With r2SCAN meta-GGA, we obtain for the CuS2Sc(102) surface (No. 12) a γ_surf of 0.44 J/m^2.

With r2SCAN meta-GGA, we obtain for the C3N3Ta5(001) surface (No. 12) a γ_surf of 1.36 J/m^2.